DFT results

| crystal | symmetry | system | theory | BEEF-vdW ensemble uncertainty in the H adsorption energy [eV] | BEEF-vdW uncertainty in the adsorption energy of OH [eV] | standard deviation of E$_{ads}$(H) − E$_{ads}$(OH) over the BEEF-vdW ensemble [eV] |
|---|---|---|---|---|---|---|
| NbSiAs | P4/nmm | (001) facet, slab: large | the study of adsorption in BEEF-vdW (on RPBE's structures) | 0.08 | 0.14 | 0.07 |